We ran PBE+D3(BJ) on P_Se in BiSbSeTe2 in R3m, No. 160 (1 out of 7) and found that its length of lattice vector a is 4.223 angstrom, its unit-cell edge length c is 29.61 angstrom, its average nearest-neighbor distance at the 6-coordinate dopant site is 2.911 angstrom and its relative change in mean atomic volume is -1.211 %. We ran r2SCAN on HfTi7Si8 in Pm and found that its length of lattice vector a is 5.027 angstrom, its b is 3.646 angstrom and its unit-cell edge length c is 13.12 angstrom.